Calculations on Al4InSb5 (space group Imm2) with r2SCAN+SOC yield a calculated band gap of 1.2 eV.